Simulation summary

Within PBEsol, the (110) surface plane of Nb$_{2}$TaW$_{3}$ (P4/mmm) (d$_{slab}$ = 6.8 Å) is found to have a work function of 4.77 eV. A neutral $\mathrm{Va_{Au}}$ center (site 5 of 7) in Au$_{14}$GeMn (Amm2) (simulation box of 32 atoms) was studied in PBEsol (remark: doubtful), where its net spin moment of the cell equals 8.203 μB.